(101)-oriented alpha-cristobalite SiO2 with a silanol number of 4.9 OH/nm2 (all single silanols), reaction O-SiH2(NEt2)* + NH2 → O-SiH2(NEtCHMe)* + NH3 (hydrogen abstraction by a radical; following O-H* + SiH2(NEt2)2 → O-SiH2(NEt2)* + HNEt2; the grafted Si is bonded to one O of the surface), 1.63 nm² cell / r2SCAN+rVV10 / computed initial band gap E_g of the thin slab with its surface states 5.18 eV / computed HOMO–LUMO gap of the thin slab at the TS (including surface states) 2.00 eV / computed electronic gap of the thin slab model with its surface states following the reaction and release of any volatile product 2.38 eV